Calculated properties

At the PBE level, a neutral hydrogen monovacancy in B2 cesium hydride (32-atom cell) shows a computed largest spacing between adjacent energy levels near the Fermi level of 1.798 eV and a computed occupied-unoccupied gap of 0.394 eV. Experimentally, CsH (Fm-3m) has a band gap of 4.4 eV (at zero pressure). At the r2SCAN level, a neutral silicon monovacancy (next to 1 Ge and 3 Si) in orthorhombic ordered Si0.5Ge0.5 (space group #40) (32-atom cell) (remark: doubtful: a label or description may not fit the structure that was computed) shows an average outward movement of the atoms coordinating the defect site of -0.590 angstrom and a maximum host-atom displacement of 2.285 angstrom. At the r²SCAN+rVV10 level, a (11-20) slab of rhombohedral ordered Zn0.5Hg0.5Te (space group #160) (6.8 Å film) (remark: doubtful: it includes the strain energy of another functional's geometry) shows a surface energy γ of 0.3 J/m^2. At the r2SCAN level, a neutral silicon monovacancy in orthorhombic platinum silicide (space group #62) (32-atom cell) shows an average outward movement of the atoms coordinating the defect site of -0.001 angstrom and a maximum host-atom displacement of 0.161 angstrom.